Calculated properties

r²SCAN run on YTaN2 (P63/mmc) finished: shortest Ta–N distance = 2.24 Å, shortest Y–N distance = 2.35 Å
r²SCAN run on Nb2Ni2Ru (P4/mbm) finished: Fermi-level density of states = 0.62 per eV per atom
r²SCAN run on NbNiAu (P-6m2) finished: modulus of the nickel nuclear quadrupole coupling e²Qq/h = 10.2 MHz, highest nuclear quadrupole resonance frequency of nickel = 5.08 MHz
r²SCAN+rVV10 run on C13H12Cl2N4OPb (P-1) finished: modulus of rigidity (G) = 7.7 GPa, elastic modulus (E) = 20.4 GPa, Poisson ratio (ν) = 0.33, density = 2.41 g/cm^3, bulk modulus = 16.5 GPa, universal anisotropy index A^U = 5.3